Compound	Symmetry	Theory	Shear modulus G [GPa]	Modulus of elasticity [GPa]	Negative ratio of transverse to axial strain	Mass per unit volume [g/cm³]	Bulk modulus [GPa]	Universal anisotropy index (5G_V/G_R + K_V/K_R − 6)
La6PdSe5	C2/m, No. 12	r²SCAN+rVV10	32.6	85.0	0.30	6.56	72.3	1.0
Cs3CoCl5	I4/mcm	r²SCAN+U+rVV10	9.5	23.8	0.26	3.54	16.5	0.65